Computed values

PBE0-D3(BJ)//ωB97X-D3(BJ) gives the gas-phase dissociation InH2(tBu) → InH(tBu) + H (remark: not checked against measurements) a BDE at 0 K of 2.80 eV.

HSE06 (relaxed in HSE06) predicts that interstitial H in amorphous In-Zn-O with an In/Zn atomic ratio of 5/1 (Δμ = 0 relative to ½H<sub>2</sub>, E<sub>F</sub> = CBM, sample 3 with 174 atoms) (remark: a learned potential made the glass; not checked against measurements) has a min. E<sub>f</sub> over sites (charge state +1) of -1.65 eV and a formation energy E<sub>f</sub> at the most favorable site for charge -1, with the -1 state restricted to the hydride of 0.77 eV.

r2SCAN gives a complex of fluorine with a Si dangling bond (back-bonded to 2 Si + 1 O) in the near-interface region of SiO<sub>2</sub> on Si(001) (1.3 Å from interface 1 on the Si side) (remark: one site in one model; the site was built around H, so may be tight; a lower structure may be missing; not checked against measurements) a binding energy (positive = bound) relative to interstitial F located 7.0 Å into the Si, with the Fermi level at the Si valence band maximum of 3.19 eV, a binding energy E<sub>B</sub> (reference: F interstitial 7.0 Å into the Si, E<sub>F</sub> = (E<sub>C</sub> + E<sub>V</sub>)/2 in Si, positive means bound) of 3.57 eV and a binding energy relative to interstitial F at a depth of 7.0 Å in the Si (positive if bound) with the Fermi level at the Si conduction band minimum of 3.62 eV.

ωB97M-V//ωB97X-D3(BJ) predicts that gaseous TaH2 (name: tantalum dihydride) (remark: not checked against measurements; a ground state's spin is unsure) has an ionization energy without geometry relaxation of 7.46 eV, an adiabatic ionization energy of 7.34 eV and an EA_adiab of 0.91 eV.